Calculated properties

- the reaction PO* → O* + P* on Si-terminated NbSi2(10-12): harmonic transition-state theory on optB88-vdW//rev-vdW-DF2 (remark: the same calculation in rev-vdW-DF2 missed its lab check on barriers) log10 of the forward rate constant in s⁻¹ at 200 °C 11.6, log10 of the forward rate constant in s⁻¹ at 300 °C 11.8, log10 of the forward rate constant in s⁻¹ at 400 °C 12.0
- reaction cyclo[C(CH2CH3)CH2CH2CHCH]* → EtCpH* + H* on Ni-terminated δ-Ni2Si(100) (axes b < a < c), EtCpH: 1-ethylcyclopentadiene: harmonic transition-state theory on optB88-vdW//rev-vdW-DF2 (remark: the same calculation in rev-vdW-DF2 missed its lab check on barriers) log10 of the forward rate constant in s⁻¹ at 200 °C 10.3, log10 of the forward rate constant in s⁻¹ at 300 °C 10.7, log10 of the forward rate constant in s⁻¹ at 400 °C 11.0, log10 of the site-normalized backward rate constant in s⁻¹ at unit coverages, 300 °C 8.1
- reaction Ir(cyclo[CH2CHCHCHCHCH])(MeCp)* → Ir(MeCp)* + cyclo[CH2CHCHCHCHCH]* on Ir(211): harmonic transition-state theory on RPBE//rev-vdW-DF2 (remark: a pose with a barely broken bond is lower; an earlier saddle may be higher) log10 of the forward rate constant in s⁻¹ at 200 °C 13.0, log10 of the forward rate constant in s⁻¹ at 300 °C 13.1, log10 of the forward rate constant in s⁻¹ at 400 °C 13.0
- CH2CHCH* → CHCHCH* + H* on Mo(110): harmonic transition-state theory on optB88-vdW//rev-vdW-DF2 (remark: the same calculation in rev-vdW-DF2 missed its lab check on barriers) log10 of the forward rate constant in s⁻¹ at 200 °C 10.0, log10 of the forward rate constant in s⁻¹ at 300 °C 10.6, log10 of the forward rate constant in s⁻¹ at 400 °C 11.0, log10 of the site-normalized backward rate constant in s⁻¹ at unit coverages, 300 °C 5.9